DFT results

Compound & Case & Theory & Remark & Result \\
\hline
HfCp2Cl2 adsorbed on Ru(0001), with a quarter layer of O in hcp hollows (2×2) & undissociated, 0.99 molecules/nm² & vdW-DF2 & - & d$_{min}$(Hf_ads-O_surf) 2.16 Å \\
Hf(OiPr)4 adsorbed on amorphous SiO2 with 4.1 OH per nm² & coverage 0.34 per nm², intact & r2SCAN+rVV10 & one small patch, and a learned potential made the glass; the surface is metastable, as it has a lower form; at best metastable, as a reacted form is lower in r2SCAN+rVV10 & d$_{min}$(Hf_ads-O_surf) 2.42 Å; shortest H···O hydrogen-bond distance (surface O-H donor) 1.57 Å; largest Δd(Hf-O) on adsorption 0.087 Å; largest Δd(C-O) on adsorption 0.027 Å \\